Simulation summary

Formula; Space group; System; Method; Remark; Result; experimental value
BiAlSr2O6; Fm-3m, no. 225; cell parameters taken from Sr2AlTaO6; HSE06; -; theoretical bandgap energy 2.1 eV; -
Sn3STe2; I4/mmm, no. 139; -; MACE-MPA-0 (machine-learned potential); -; average volume per atom 30 Å^3/atom; -
ZrTi2Si2; I4/mmm, no. 139; -; PBEsol; -; "calculated density 4.956 g/cm³; mean nearest-neighbor separation 2.521 Å; lattice parameter a 3.760 Å; unit-cell parameter c 11.52 Å; average nearest-neighbor distance at the 4-coordinate Ti site 2.556 Å"; -
Cd2Zn3SeTe4; R3m; at 1 GPa; r2SCAN; -; average volume per atom 29 Å^3/atom; -
Al3As2Sb; I-4m2; -; PBEsol; doubtful; "mean clamped-ion dielectric constant 10.64; static refractive index n(0) averaged over directions 3.262"; -
Mn3RhN; Pm-3m; +2.4% biaxial strain in the (001) plane; r2SCAN; doubtful; theoretical bandgap energy 0.0 eV; -
indium(III) sulfide (In2S3); R-3m, no. 166; -; r2SCAN+D3(BJ); -; E_f -0.8 eV per atom; In2S3 (I41/amd): formation enthalpy -355.6 kJ/mol (298 K)
rhombohedral LaGaO3; R-3c, no. 167; biaxially strained by +1.2% in the (0001) plane; HSE06@PBE; -; theoretical bandgap energy 4.7 eV; unstrained LaGaO3 (orthorhombic perovskite, Pnma): band gap 4.4 eV
GaAg2YH8; I-4, no. 82; -; PET-MAD-S 1.6 (machine-learned potential); -; "C44 17.03 GPa; VRH Poisson's ratio 0.354; v_L (polycrystal) 3.786 km s⁻¹; shear sound speed (polycrystalline) 1.799 km s⁻¹; Θ_D (elastic) 274.8 K"; -
SrCa2F6; P-3m1; -1.2% biaxial strain in the (0001) plane; PBEsol; -; strain perpendicular to the (0001) plane 1.162 %; -
wurtzite magnesium telluride; -; starting prototype: wurtzite; HSE06@PBE; -; theoretical bandgap energy 3.1 eV; band gap 3.49 eV (β, wurtzite, direct)
HfTiN2; R3m; -; PET-MAD-S 1.6 (machine-learned potential); -; lowest ω_opt(Γ) (< 0 if imaginary) 136.6 cm⁻¹; -
RuCoSi4; P4/mmm; -; PBEsol; -; "lattice parameter a 3.723 Å; unit-cell parameter c 5.862 Å; calculated density 5.565 g/cm³; mean nearest-neighbor separation 2.316 Å"; -
B2 ZrCu; -; under uniaxial strain of -1% in the [110] direction; r2SCAN; -; average volume per atom 17 Å^3/atom; -
GaAl3PAs3; Cm; -0.8% uniaxial strain along [010]; GFN1-xTB (tight binding); -; average volume per atom 22 Å^3/atom; -
ordered Cd0.5Hg0.5S0.5Se0.5; P3m1, no. 156; -; RPBE+U; -; average volume per atom 30 Å^3/atom; -
PbTiSrBaO6; Pmm2, no. 25; biaxially strained by +1.6% in the (001) plane; PBE; -; theoretical direct gap E_g,dir 1.342 eV; -
Ba2TiSnO6; Fm-3m; +0.8% biaxial strain in the (001) plane; PBE; -; average volume per atom 14 Å^3/atom; -
HfLa2SrO6; P21/c, no. 14; under +2.4% shear between [001] and [010]; LDA; -; "mean nearest-neighbor separation 2.149 Å; minimum first-shell distance around Hf 2.036 Å; d_max from Hf to its first coordination shell 2.095 Å"; -
NbWTa4C6; P3m1, no. 156; -; PBE; -; average volume per atom 11 Å^3/atom; -
Mn2NCl; P3m1, no. 156; alternating spin-up and spin-down (11-20) planes; PBE; -; average volume per atom 15 Å^3/atom; -
NbBaO3; P63/mmc, no. 194; -; LDA; -; theoretical bandgap energy 0.0 eV; -
MoPd2NiGe2; P-4m2; -2.4% biaxial strain in the (100) plane; MACE-MPA-0 (machine-learned potential); -; "elastic strain energy 6.967 meV per atom; average in-plane stress (σ_xx + σ_yy)/2 (tensile > 0) -3.309 GPa"; -
ordered Mg0.5Hg0.5Te; P3m1, no. 156; -; GW (G₀W₀@LDA); -; theoretical bandgap energy 0.7 eV; -
ScGe2GaTe5; P3m1, no. 156; biaxially strained by +1% in the (0001) plane; r2SCAN; -; DOS near E_F (about ±0.2 eV) 0.387 states/eV per atom; -
Ta2FeBa3O9; C2/m, no. 12; -; PBE+U; -; "lattice parameter a 10.07 Å; lattice parameter b 5.876 Å; unit-cell parameter c 7.208 Å; angle between the a and c axes of the conventional cell 91.00 °"; -
IrCu; Cmmm; -; PBEsol; -; average volume per atom 13 Å^3/atom; -
tetragonal PTO; P4mm, no. 99; biaxially strained by -0.8% in the (110) plane; mBJ; doubtful; average electron effective mass 1.06 m_0; -
S; P3221; +1.5% uniaxial strain along [1-100]; PET-MAD-S 1.6+D3(BJ) (machine-learned potential); -; lowest ω_opt(Γ) (< 0 if imaginary) 115.5 cm⁻¹; -
zirconium tetraiodide (ZrI4); C2/c, no. 15; biaxially strained by -1.5% in the (001) plane; PET-OMAD-S+D3(BJ) (machine-learned potential); -; average volume per atom 34 Å^3/atom; -
rutile-type zirconium dioxide; -; -; PBE; -; "calculated density 5.212 g/cm³; mean nearest-neighbor separation 2.117 Å; lattice parameter a 4.903 Å; unit-cell parameter c 3.266 Å; average nearest-neighbor distance at the 6-coordinate Zr site 2.118 Å"; ZrO2 (phase not stated): density 5.89 g/cm³
MoW3S8; Imm2; -; PBE+D3(BJ); -; average volume per atom 17 Å^3/atom; -